Simulation summary

compound	symmetry	method	net spin moment [Bohr magnetons per atom]
YFe₂AsF₄	C2/m	r²SCAN+U	0.00